r2SCAN+rVV10 run on MnF2 (Pbcn) finished: theoretical maximum gap around the Fermi energy = 2.943 eV, theoretical energy gap between occupied and unoccupied states = 2.943 eV; vs experiment: MnF2 (phase not stated): band gap 9.9 eV (polymorph uncertain)
HSE12 run on V5S8 (C2/m), Zn(S) (site 2 of 3), substituted fraction x = 1/16 (remark: doubtful: the cell isn't fully relaxed) finished: theoretical maximum gap around the Fermi energy = 0.981 eV, theoretical energy gap between occupied and unoccupied states = 0.981 eV, total spin magnetic moment of the cell = 20 μ_B, largest local magnetic moment (spin contribution) = 2.011 μ_B